DFT results

Crystal; Case; Functional; Remark; Segregation energy relative to a substitutional site in bulk TiSi2 (negative = favorable segregation) [eV]
Sb replacing Si at the bcc Ta(110)/C54 TiSi2(001) coincidence interface; substituting for Si 3.1 Å from the interface plane, one solute atom per 1.18 nm², matched at 6:15 surface cells, rotated by 10.7°, Ta strained by 1.6% and 0.2%, with a the shortest axis and c the longest; r²SCAN; "not checked against measurements; an idealized interface, with no sites tried inside the Ta"; -0.43
Ta on the Si site at the (131) twin boundary in C54 TiSi2; on the Si site 1.4 Å from the boundary plane, 1 solute atom per 0.73 nm², a < b < c setting; r²SCAN; not checked against measurements; -0.42